RPBE on rescaled r²SCAN geometries predicts that the Ti-H pair (Ti on Cu's site and interstitial H) in Cu (Fm-3m) (108-site supercell, 3.15 Å apart, sharing 3 host neighbours, H beside 6 Cu) (remark: not checked against measurements) has a binding energy (positive if they attract) of -0.086 eV.